Simulation summary

* Pt(111)/wz-Al0.67Sc0.33N(0001)/Pt(111) heterostructure under short-circuit conditions, 8 cation planes thick, ordered alloy with zigzag chains of the rarer cation, fcc Pt strained to fit the film, abrupt single-domain model, polarized from bottom to top, with one added N atom in the layer of cation plane 3 from the bottom, one per 55 Å², neutral cell: r²SCAN+rVV10 (remark: not checked against measurements) E_f of the added N vs. N2 at 0 K (uncorrected) 3.05 eV, net electrons gained by the bottom electrode's host atoms from the defect (QTAIM) -0.03, excess Bader electron count due to the defect, summed over the top electrode's own atoms -0.04, Bader charge of the added N -1.17 e